Calculated properties

When anti-CdI2-type dititanium oxide in P-3m1 is calculated with DFT-HSE06, the D(E) averaged from about 0.4 eV below to about 0.4 eV above EF is 0.247 states/eV per atom.
We ran DFT-PBEsol on the (100) LaRhPdSbAs surface in P4/nmm (d_slab = 13.4 Å) and found that its surface energy is 1.16 J/m^2.
We ran OFR2 on Bi on the As site in Co3AsO8 in R-3m (sublattice concentration 1/4) (remark: doubtful: it includes the strain energy of another functional's geometry) and found that its ΔE_sub is 1.94 eV.
When Ru3Rh2CoAl6 in Immm is calculated with r2SCAN+rVV10, the D(E) averaged from about 0.4 eV below to about 0.4 eV above EF is 0.369 states/eV per atom.
We ran DFT-HSE06 on the (100) GeSi5 surface in Pmn21 (hydrogen-terminated film, 7.7 Å thick) and found that its electron affinity is 3.24 eV.
When the (110) surface of ScNi intermetallic in Pm-3m (d_slab = 4.4 Å) is calculated with MACE-MPA-0 (machine-learned potential), the surface energy is 1.05 J/m^2.
When the tin platinum selenide Sn2PtSe6 in C2/m is calculated with HISS+SOC, the calculated bandgap energy is 1.22 eV.
When a neutral vacancy on the Nb sublattice in Ta3NbC2N2 in P-6m2 (32-atom supercell) is calculated with DFT-HSE06, the D(E) averaged from about 0.4 eV below to about 0.4 eV above EF is 0.320 states/eV per atom.
When GdCuOSe in P4/nmm is calculated with DFT-PBEsol, the atomic volume is 16.1 A^3/atom.
We ran LDA+U on the (010) surface of Cr2Ag2SbS6 in C2/m (16.1 Å film) (remark: doubtful: it includes the strain energy of another functional's geometry) and found that its surface energy is 0.67 J/m^2.
We ran r2SCAN+rVV10 on Bi on the Te site (site 3 of 3) in CdZn3SeTe3 in R3m (sublattice concentration 1/12) and found that its ΔE_sub is 2.06 eV.
We ran DFT-PBEsol on P on the In site in delafossite silver indium oxide in R-3m (sublattice concentration 1/7) and found that its ΔE_sub is 0.65 eV.